Calculated properties

At the HSE06 on r2SCAN geometries level, a Ga atom (bonded to 4 O; 3.54 Å from the defect) at an O vacancy holding one H (charge -1; as H on metal; the missing O was bonded to 1 In, 1 Ga and 2 Zn; nearest metals Zn at 1.9 Å, Ga at 1.9 Å, In at 2.3 Å, Zn at 2.4 Å and Ga at 3.5 Å) in low-density amorphous structure of InGaZnO4 at 5.53 grams per cubic centimetre (remark: such values missed their lab check; a learned potential made the glass; it may ionize in a larger cell; metals trap two of the electrons, and in HSE06 such forms are almost never as stable as charge +1) shows a gallium-71 quadrupolar coupling C_Q of -19.7 MHz.